DFT results

Q: What does transition-state theory on r2SCAN+rVV10 give for the reaction [C5H9N2]* + RuO4 → [C5H9N2]O2RuO2* at a full inhibitor layer of 1,3-dimethylimidazol-2-ylidene (bound by IMe + H* → C5H9N2*; 0.7 per nm²) on methyl-functionalized amorphous SiO$_{2}$ (model of SiOCH) with 2.8 Si-CH$_{3}$/nm² and 1.4 OH/nm² (1.45 nm² cell, gas at 10 Pa) (remark: not checked against measurements; an unconfirmed saddle; one patch of a glass that a learned potential made; the slab may have a lower form; with estimated vibrations)?
A: The Arrhenius activation energy at 250 °C, relative to the adsorbed state is 0.70 eV, the log10(ν / s⁻¹) of the reaction out of the adsorbed state at 250 °C is 11.9, the log10 of the surface reaction rate constant relative to the adsorbed state, k in s⁻¹, T = 250 °C is 5.2 and the log10(forward TOF / s⁻¹) at 250 °C, without the back reaction is -2.3.

Task: estimate the transition-state theory on rev-vdW-DF2//r2SCAN+rVV10 result for the reaction Mo(cht)(CO)3 → Mo(cht)(CO)2* + CO* (Mo(cht)(CO)3 = tricarbonyl(cycloheptatriene)molybdenum) at a full inhibitor layer of trimethoxy(propyl)silane (bound by Si(nPr)(OMe)3 → SiC5H13O2* + CH2O* + ½ H2; 2.0 per nm²) on bare W(110) (1.48 nm² cell, gas at 10 Pa) (remark: not checked against measurements; from a constrained structure, not a true saddle; the inhibitors move aside, over an unknown barrier; with estimated vibrations).
Answer: Arrhenius activation energy at 250 °C, relative to the adsorbed state 1.13 eV, log10 of the surface reaction rate constant relative to the adsorbed state, k in s⁻¹, T = 250 °C -1.2, log10 k$_{r}$ (reverse reaction, k$_{r}$ in s⁻¹) at 250 °C 1.3 and log10(forward TOF / s⁻¹) at 250 °C, without the back reaction -8.7